Compound, Case, Theory, Remark, Result
conversion of adsorbed MoI4 and adsorbed SiI3 into adsorbed MoI3 and adsorbed SiI4 on Si-terminated Mo5Si3(110), -, rev-vdW-DF2, "close to its periodic image, so may depend on the cell's size; the saddle is only one stage's, and another may be higher; a much lower path may exist; DFT didn't follow the whole path", zero-point vibrational energy correction to the forward reaction barrier 0.00 eV
regular Si–N bond near the nitrided SiO2/Si(001) interface, "1.5 Å into the amorphous SiO2 from interface 1, total charge 0, reaction: Si-N + NH3 → Si-NH2 + H-N", r2SCAN meta-GGA, "one path at one site in one model; the bonds that change differ from those named; only H's modes are counted, with one too many at the saddle; not checked against measurements", "zero-point energy contribution to the forward reaction barrier for hydrogen (¹H) -0.008 eV; ZPE(TS) − ZPE(initial state), D isotope -0.005 eV; zero-point energy correction to the reverse barrier for hydrogen 0.060 eV; ZPE correction to the reverse activation energy (D) 0.042 eV; zero-point vibrational energy (ZPVE) correction to the energy of reaction, with H -0.067 eV; reaction ZPE change, products minus reactants, with D -0.048 eV"